First-principles data

1. Tl4MnSnF12 (space group #166), -1% (0001) biaxial strain: PBEsol net magnetic moment 0.17 μB per atom
2. Nb2VSnSe8 (space group #156): r2SCAN+rVV10 net magnetic moment 0.13 μB per atom
3. MnAgCuAl (space group F-43m), +2% biaxial strain in the (001) plane: LDA net magnetic moment 0.88 μB per atom
4. HfMn3Zn8 (space group P3m1): PBEsol net magnetic moment 0.72 μB per atom
5. Fe2Ir3 (space group #12), FM configuration: WC net magnetic moment 0.98 μB per atom
6. RaMnTeO6 (space group #149): PBEsol net magnetic moment 0.33 μB per atom
7. MnFe5Pd2 (space group #139): WC net magnetic moment 2.12 μB per atom
8. SrFeBi2O6 (space group #146), +3% [0001] uniaxial strain: MS1 net magnetic moment 0.40 μB per atom
9. MnGa (space group I-4m2): r²SCAN (remark: not the ground state) net magnetic moment 0.00 μB per atom
10. Ni7Sn (space group #187), -1.2% (0001) biaxial strain: SCAN+rVV10 net magnetic moment 0.46 μB per atom
11. FeCo2Ga4 (space group #139): OFR2 net magnetic moment 0.00 μB per atom
12. VCo2Sn (space group Fm-3m): rSCAN net magnetic moment 0.75 μB per atom [measured: saturation moment per atom = 0.302 μB (L2_1 Heusler)]
13. weberite-type Gd3NbO7 (space group #20), strained +4.5% in shear between [010] and [100]: HSE06 net magnetic moment 1.91 μB per atom
14. Mg2VSb3 (space group #36), in the Mg2PSb3 lattice: r²SCAN net magnetic moment 0.37 μB per atom
15. Fe13CoIr2 (space group #123): PBEsol net magnetic moment 2.19 μB per atom
16. ZrCrP (space group Pnma): LDA net magnetic moment 0.00 μB per atom
17. Cr3Al2B2 (space group #65): MVS (remark: not the ground state) net magnetic moment 0.53 μB per atom
18. manganese carbodiimide (space group #194), in the CoCN2 lattice: r2SCAN-L net magnetic moment 0.80 μB per atom
19. manganese hexafluorotitanate (space group #2), -2% (010) biaxial strain: PBEsol net magnetic moment 0.00 μB per atom
20. Cs2NaSmCl6 (space group Fm-3m), at 4 GPa: PBEsol net magnetic moment 0.50 μB per atom
21. MnAu8Cu2 (space group #12): WC net magnetic moment 0.38 μB per atom
22. chromium(II) selenide (space group #63): r²SCAN net magnetic moment 2.00 μB per atom
23. Zn2CrO4 (space group #15): HSE06 net magnetic moment 0.29 μB per atom
24. MgMnF6 (space group #225), moments alternating up-down-up-down: HSE12 net magnetic moment 0.00 μB per atom